RPBE on rescaled rev-vdW-DF2 geometries run on migration of the H atom deeper into Pd at its (111) surface, weakest-bound of 9 H adatoms per supercell (15.1 atoms/nm²), from its preferred subsurface site in the top 2.15 Å to its preferred site 2.15 to 4.3 Å below the surface, others still adsorbed (remark: not checked against measurements) finished: overall barrier (without zero-point energy) = 0.14 eV
r²SCAN+rVV10 run on α-cristobalite SiO2(101) with 4.9 single silanols per nm², etch step (*O)SiF3 + HCl(g) + NH3(g) → *OH + NH3(g) + SiClF3(g) (HCl breaking the last Si-O back bond, with NH3 as the proton's relay; once the site has reacted with 2 HF), 1.63 nm² cell (remark: this method missed its lab check on barriers; a better way to the gas may need less; a higher saddle may lie on the way; a proton is already shared or passed in the adsorbed state; the saddle covers only a later part of the step) finished: overall barrier (largest rise from any state to a later one, desorption included) = 2.61 eV
BEEF-vdW on rescaled rev-vdW-DF2 geometries run on outward diffusive transport of N at the mixed Ni–Si termination of NiSi(010), lattice parameters ordered b < a < c, 1.7 atoms nm⁻² N, N moving from its lowest-energy site at 0–2.15 Å depth up to its lowest-energy site on the surface (remark: not checked against measurements; a host atom moved far off its site; metastable, as a structure with a displaced host atom lies lower; a whole plane shifted sideways, so it may depend on the slab's size) finished: overall barrier (without zero-point energy) = 0.08 eV
r²SCAN+rVV10 on rescaled rev-vdW-DF2 geometries run on penetration of atomic fluorine into the aluminum-terminated (100) surface of NiAl, θ_F = 1.5 atoms/nm², lowest surface minimum → lowest subsurface minimum ≤ 2.15 Å deep (remark: not checked against measurements) finished: overall barrier (without zero-point energy) = 5.04 eV
HSE06-D3(BJ)//r²SCAN+rVV10 run on AlN(0001), with three F for every four top Al atoms, ligand transfer F* + Hacac → acac* + HF, which hands acac to a top Al atom (originally bonded to 3 N and 3 F), 1.33 nm² cell (remark: r2SCAN+rVV10 missed its lab check on barriers; a bond has opened before the start, over an unknown barrier; other bonds change too; the barrier may be largely the molecule's release from another site; the polar slab has an unscreened field; the product has a lower form) finished: overall barrier (largest rise from any state to a later one, desorption included) = 1.74 eV
ωB97M-V//r²SCAN+rVV10 run on (100) HfF4, ligand transfer F* + SiCl(CH3)3 → Cl* + SiF(CH3)3, which hands Cl to a top Hf atom (originally bonded to 6 F), surface area of 1.52 nm² per cell (remark: r2SCAN+rVV10 missed its lab check on barriers; a more strongly bound state lies off this path) finished: overall barrier (largest rise from any state to a later one, desorption included) = 1.05 eV
RPBE//r²SCAN+rVV10 run on fluorinated monoclinic ZrO2(-111) surface at a F coverage of 18.0 nm⁻², ligand transfer F* + BBr3 → Br* + BFBr2, which hands Br to a top Zr atom (originally bonded to 5 F and 3 O), surface area of 1.33 nm² per cell (remark: r2SCAN+rVV10 missed its lab check on barriers; a higher saddle may lie on the way; includes a rearrangement after desorption; the starting site has a lower form; the surface is metastable, as it has a lower form) finished: overall barrier (largest rise from any state to a later one, desorption included) = 1.60 eV
r²SCAN+rVV10 run on fluorinated α-Al2O3(0001) with 10.2 F/nm², ligand transfer F* + Al(CH3)3 → CH3* + AlF(CH3)2, which hands CH3 to a top Al atom (originally bonded to 2 O and 2 F; already with 1 CH3 in place of as many F), surface area of 1.37 nm² per cell (remark: this method missed its lab check on barriers; a higher saddle may lie on the way; a lower path may exist; a more strongly bound state lies off this path; the ligand ends on another atom; the saddle may be that of another motion; the starting surface has a lower form) finished: overall barrier (largest rise from any state to a later one, desorption included) = 1.01 eV
BEEF-vdW on rescaled rev-vdW-DF2 geometries run on H diffusing outward at the Al-terminated γ-phase TiAl(110) surface, indices of the four-atom cell, the most weakly bound atom of an adsorbed layer of 10.2 H atoms/nm² (7 per cell), with the others left on the surface, from its most stable site 2.15 to 5 Å deep to that up to 2.15 Å deep (remark: not checked against measurements) finished: overall barrier (without zero-point energy) = 0.52 eV
rev-vdW-DF2 run on migration of the B atom from a deeper site toward the Sc-terminated (010) surface of ScSi, c < a < b setting, B coverage 1.7 nm⁻², lowest-energy subsurface site (depth ≤ 2.15 Å) → lowest-energy surface site (remark: not checked against measurements; run without spin, though it may be magnetic; metastable, as a structure with a displaced host atom lies over 1 eV lower) finished: overall barrier (without zero-point energy) = 0.54 eV, zero-point correction to the barrier = -0.02 eV, rate prefactor (300 °C) = 6.9e+12 s⁻¹
rev-vdW-DF2 run on inward diffusion of S at the W(100) surface, 1.2 S atoms/nm², from its most stable site on the surface to that 2.15 to 4.3 Å deep (remark: not checked against measurements; the saddle leads to a state with a displaced host atom) finished: overall barrier (without zero-point energy) = 6.37 eV, zero-point correction to the barrier = 0.01 eV, rate prefactor (300 °C) = 2.5e+12 s⁻¹
RPBE on rescaled rev-vdW-DF2 geometries run on outward diffusion of F at the Si-terminated tetragonal WSi2(112) surface, the most weakly bound atom of an adsorbed layer of 4.8 F atoms/nm² (4 per cell), with the others left on the surface, from its most stable site up to 2.15 Å deep to that on the surface (remark: not checked against measurements; a host atom moved far off its site; the saddle leads to a state with another adatom moved) finished: overall barrier (without zero-point energy) = 0.94 eV
rev-vdW-DF2 run on fluorine diffusion toward the stepped Mo(321) surface from below, fluorine overlayer of 10.8 atoms/nm² (6 per cell), most loosely bound atom migrating from its most stable interstitial site in the top 2.15 Å to its most stable adsorption site, others left adsorbed (remark: not checked against measurements; a lower route may have been missed) finished: overall barrier (without zero-point energy) = 0.26 eV, zero-point correction to the barrier = -0.01 eV, rate prefactor (300 °C) = 5.2e+12 s⁻¹
rev-vdW-DF2//r²SCAN+rVV10 run on otherwise clean (11-20)-oriented InN surface, reaction NH3(g) + C2H5* → NH2* + C2H6(g) (exchange with a surface group; the molecule's H atom bonds to the surface group's C atom, and the rest of the molecule stays on the surface) at a surface In atom, neighbouring N capped by H, 1.40 nm² simulation cell (remark: not checked against measurements; the barrier may be largely the molecule's release from another site; the path ends above the lowest product, and the step's own rise may be far lower) finished: overall barrier (largest rise from any state to a later one, desorption included) = 1.71 eV
r²SCAN+rVV10 on rescaled rev-vdW-DF2 geometries run on inward diffusion of C at the Si/Ti-terminated Ti5Si3(0001) surface, 2.1 C atoms/nm², from its most stable site up to 2.15 Å deep to that 2.15 to 4.3 Å deep (remark: not checked against measurements; the slab may have a lower magnetic state) finished: overall barrier (without zero-point energy) = 3.82 eV
r²SCAN+rVV10 on rescaled rev-vdW-DF2 geometries run on outward diffusion of F at the Al-terminated θ-CuAl2(001) surface, the most weakly bound atom of an adsorbed layer of 9.6 F atoms/nm² (7 per cell), with the others left on the surface, from its most stable site up to 2.15 Å deep to that on the surface (remark: not checked against measurements; the layer reconstructs the surface, and other reconstructions may be lower; a whole plane shifted sideways, so it may depend on the slab's size; metastable, as a structure with a displaced host atom lies lower; the saddle leads to a state with a displaced host atom) finished: overall barrier (without zero-point energy) = 0.35 eV
rev-vdW-DF2 run on inward diffusion of H at the Mo/Si-terminated tetragonal MoSi2(110) surface, the most weakly bound atom of an adsorbed layer of 9.3 H atoms/nm² (5 per cell), with the others left on the surface, from its most stable site up to 2.15 Å deep to that 2.15 to 4.3 Å deep (remark: not checked against measurements) finished: overall barrier (without zero-point energy) = 0.60 eV, zero-point correction to the barrier = 0 eV, rate prefactor (300 °C) = 8.8e+12 s⁻¹
RPBE//r²SCAN+rVV10 run on six-coordinate site of α-AlF3(01-12), ligand transfer F* + AlCl(CH3)2 → CH3* + AlFCl(CH3), which hands CH3 to a top Al atom (originally bonded to 6 F; already with 1 CH3 in place of as many F), surface area of 1.92 nm² per cell (remark: r2SCAN+rVV10 missed its lab check on barriers; a lower path may exist; the product has a lower form) finished: overall barrier (largest rise from any state to a later one, desorption included) = 2.74 eV
r²SCAN+rVV10 run on TiN(111), with a full layer of NH in the places of the next N, reaction N-H* + TiI4 → N-TiI3* + HI (first ligand exchange), 0.93 nm² cell (remark: this method missed its lab check on barriers; a higher saddle may lie on the way; crowded by its periodic images; no saddle was found; the path ends above the lowest product, and the step's own rise may be far lower) finished: overall barrier (largest rise from any state to a later one, desorption included) = 1.10 eV
BEEF-vdW on rescaled rev-vdW-DF2 geometries run on outward migration of C at the FM Co(0001) surface, 2.1 × 10¹⁴ C atoms/cm², migration from the most favorable site 2.15–4.3 Å deep to the most favorable one no deeper than 2.15 Å (remark: the same calculation in rev-vdW-DF2 missed its lab check; a lower route may have been missed) finished: overall barrier (without zero-point energy) = 1.77 eV
BEEF-vdW on rescaled rev-vdW-DF2 geometries run on inward migration of fluorine at the stepped (211) surface of iridium, weakest-bound of 7 F adatoms per supercell (9.6 atoms/nm²), from its preferred subsurface site in the top 2.15 Å to its preferred site 2.15 to 4.3 Å below the surface, others still adsorbed (remark: not checked against measurements; metastable, as a structure with a displaced host atom lies over 1 eV lower; a lower minimum on the outer side makes the barrier from there higher; the saddle leads to a state with a displaced host atom) finished: overall barrier (without zero-point energy) = 0.73 eV
BEEF-vdW on rescaled rev-vdW-DF2 geometries run on outward H diffusion at Cu(100), weakest-bound of 9 H adatoms per supercell (15.4 atoms/nm²), from its preferred site 2.15 to 4.3 Å below the surface to its preferred subsurface site in the top 2.15 Å, others still adsorbed (remark: not checked against measurements; metastable, as a structure with another adatom moved lies lower; the saddle leads to a state with another adatom moved) finished: overall barrier (without zero-point energy) = 0.13 eV
BEEF-vdW on rescaled rev-vdW-DF2 geometries run on migration of the H atom deeper into Ru at its (10-11) surface, H areal density 1.5 nm⁻², from the energetically preferred site in the top 2.15 Å to that 2.15–4.3 Å below the surface (remark: the same calculation in rev-vdW-DF2 missed its lab check) finished: overall barrier (without zero-point energy) = 0.37 eV
rev-vdW-DF2//r²SCAN+rVV10 run on AlOF in the amorphous phase, ligand transfer F* + AlCl2(CH3) → Cl* + AlFCl(CH3), which hands Cl to a top Al atom (originally bonded to 4 F and 2 O), surface area of 1.39 nm² per cell (remark: r2SCAN+rVV10 missed its lab check on barriers; a lower path may exist; a more strongly bound state lies off this path; one site of one small amorphous model; the barrier may be largely the molecule's release from another site; the starting site has a lower form) finished: overall barrier (largest rise from any state to a later one, desorption included) = 1.45 eV
rev-vdW-DF2//r²SCAN+rVV10 run on Ge(111) whose top-layer Ge atoms each carry one H, etch step (*Ge)GeH2(OH) + H(g) → *Ge• + GeH3(OH)(g) (H• breaking the last Ge-Ge back bond), surface area of 1.25 nm² per cell (remark: r2SCAN+rVV10 missed its lab check on barriers; no saddle was found; semilocal DFT tends to lower or remove radicals' barriers) finished: overall barrier (largest rise from any state to a later one, desorption included) = 0.23 eV
HSE06-D3(BJ)//r²SCAN+rVV10 run on (01-12) InF3, ligand transfer F* + SiCl(CH3)3 → Cl* + SiF(CH3)3, which hands Cl to a top In atom (originally bonded to 6 F), surface area of 1.17 nm² per cell (remark: r2SCAN+rVV10 missed its lab check on barriers; a more strongly bound state lies off this path) finished: overall barrier (largest rise from any state to a later one, desorption included) = 0.57 eV
r²SCAN+rVV10 on rescaled rev-vdW-DF2 geometries run on inward diffusion of N at the Si/Ti-terminated C54-TiSi2(131) surface, axes a < b < c, the most weakly bound atom of an adsorbed layer of 9.5 N atoms/nm² (7 per cell), with the others left on the surface, from its most stable site up to 2.15 Å deep to that 2.15 to 4.3 Å deep (remark: not checked against measurements; the layer reconstructs the surface, and other reconstructions may be lower) finished: overall barrier (without zero-point energy) = 2.17 eV
rev-vdW-DF2//r²SCAN+rVV10 run on hydroxylated monoclinic HfO2(001), with 7.6 bridging OH per nm², reaction O-H* + O-Ta(NtBu)(NEt2)2* → (O)2Ta(NtBu)(NEt2)* + HNEt2 (later ligand exchange; following O-H* + Ta(NtBu)(NEt2)3 → O-Ta(NtBu)(NEt2)2* + HNEt2; the grafted Ta is bonded to two O and one OH of the surface), 1.06 nm² cell (remark: r2SCAN+rVV10 missed its lab check on barriers; the path ends above the lowest product, and the step's own rise may be far lower) finished: overall barrier (largest rise from any state to a later one, desorption included) = 1.58 eV
RPBE//r²SCAN+rVV10 run on β-Si3N4(0001) slab with 6.0 NH2 and 6.0 NH surface sites per nm², reaction N-H* + Mg(EtCp)2 → N-Mg(EtCp)* + EtCpH (first ligand exchange), in-plane supercell area of 1.50 nm² (remark: r2SCAN+rVV10 missed its lab check on barriers; includes a rearrangement after desorption) finished: overall barrier (largest rise from any state to a later one, desorption included) = 2.17 eV
RPBE//r²SCAN+rVV10 run on CuCl(110), ligand transfer Cl* + Zn(CH3)2 → CH3* + ZnCl(CH3), which hands CH3 to a top Cu atom (originally bonded to 3 Cl), 1.60 nm² cell (remark: r2SCAN+rVV10 missed its lab check on barriers; a lower path may exist; the product has a lower form; the whole slab distorted, so it may not be the real surface) finished: overall barrier (largest rise from any state to a later one, desorption included) = 0.87 eV
r²SCAN+rVV10 run on F-terminated wurtzite ZnO(10-10) with 11.9 F/nm², ligand transfer F* + SnCl2 → Cl* + SnFCl, which hands Cl to a top Zn atom (originally bonded to 4 F and 1 O), surface area of 1.34 nm² per cell (remark: this method missed its lab check on barriers; a higher saddle may lie on the way; a lower path may exist; a more strongly bound state lies off this path; no saddle was found; the surface is metastable, as it has a lower form) finished: overall barrier (largest rise from any state to a later one, desorption included) = 1.60 eV
r²SCAN+rVV10 run on ScF3(100) at its fivefold site, ligand transfer F* + HCl → Cl* + HF, which hands Cl to a top Sc atom (originally bonded to 5 F), surface area of 1.62 nm² per cell (remark: this method missed its lab check on barriers; a barrierless path may exist; a higher saddle may lie on the way; a lower path may exist; a more strongly bound state lies off this path; the saddle covers only a later part of the step; the saddle may be that of another motion) finished: overall barrier (largest rise from any state to a later one, desorption included) = 1.05 eV